Compound & Symmetry & Theory & Unscreened plasma frequency [eV] & Fermi velocity v$_F$ (rms) [×10⁵ m/s] & Bulk resistivity × electron mean free path [×10⁻¹⁶ Ω m²] & Smallest principal plasma frequency [eV] & Plasma frequency along the direction where it is highest [eV] & Resistivity × MFP along the best axis [×10⁻¹⁶ Ω m²] \\
\hline
Rh3IrPt4 & I4/mmm & DFT (r2SCAN) & 7.48 & 4.50 & 4.36 & 7.42 & 7.60 & 4.32 \\
TaFe3B2 & P6/mmm & DFT (r2SCAN) & 3.15 & 3.09 & 16.2 & 2.95 & 3.52 & 14.4 \\